Calculated properties

Formula & Symmetry & Functional & Remark & E$_{mix}$ (ref. TiO$_2$ and GeO$_2$, both P6222) [meV atom⁻¹] \\
\hline
orthorhombic TiGe$_2$O$_6$ & No. 21 & DFT-PBE & doubtful: the cell and its end members may not have kept one structure & -19.96 \\
orthorhombic Ti$_2$GeO$_6$ & No. 21 & MACE-MPA-0 (machine-learned potential) & doubtful: the cell and its end members may not have kept one structure & -23.03 \\